Sr2ZrTiO6 (space group I4/m, tetragonal), (100)-oriented surface, 8.4 Å film | DFT-PBEsol | electron affinity χ 3.2 eV
ZrTiSi4 (space group F222, orthorhombic), (110)-oriented surface, 4.3 Å film | DFT-PBE | workfunction 3.6 eV
Al2PSb (space group P-4m2, tetragonal), v(P)⁰, 32-atom cell | LAK (remark: doubtful: the moment doesn't fit the electron count, so bands are partly filled on this k-mesh) | net μ_spin per cell 0.660 μ_B | largest atomic spin magnetic moment 0.028 μ_B
Mg2Pb (space group Fm-3m), (111) surface, 8.0 Å film | DFT-r2SCAN | electron affinity χ 3.1 eV
BST50 (space group R3m, rhombohedral) | PET-OMat-S (machine-learned potential) (remark: doubtful: the cell and its end members may not have kept one structure) | ΔE_mix vs. R3m BaTiO3 and R3m SrTiO3 8.988 meV per atom
Ge4H, 2D slab, with Cl for the outermost H | DFT-PBEsol | avg. NN distance r_NN 2.340 Å | out-of-plane distance between the outermost atoms 14.91 Å | first-neighbor distance from a substitutional site to the film's host atoms 2.165 Å
zirconia, (010) slab, about 10 Å thick, with S for the outermost O | DFT (LDA) | electron affinity χ 5.1 eV
InGaAs2 (space group P3m1, trigonal), (11-20)-oriented surface, 8.4 Å film | DFT-PBE | E_vac − E_VBM 5.1 eV